Simulation summary

r2SCAN ΔSCF on r2SCAN+rVV10 geometries predicts that an O atom (in C4H12NO3Si; bonded to 2 O; accepting an H bond from O) of the adsorbed product of the step O-SiH2(NEt2)* + O3 → O-SiH2(NEtCHMe-OOOH)* (earlier: SiH2(NEt2)2 binds at O-H and loses NEt2 as HNEt2) on OH-terminated α-cristobalite SiO2(101) bearing 4.9 single Si–OH groups per square nanometer (coverage 0.61 per nm²) (remark: its lab check passed, but had no case like this; the product may have lower forms) has an initial-state contribution to the O 1s core-level shift relative to the substrate peak of 3.38 eV. r2SCAN ΔSCF on r2SCAN+rVV10 geometries predicts that an O atom (in HO3; bonded to H and O) of reacted O3 (turned into HO3 (with H from the slab, on Ge)) on H/Ge(100)-(2×1) (1 ML, one H per dimer atom) (coverage 0.78 per nm²) (remark: not checked against measurements; other products may be lower) has an initial-state contribution to the O 1s core-level shift relative to O bonded to O in gas-phase O3 of -1.58 eV.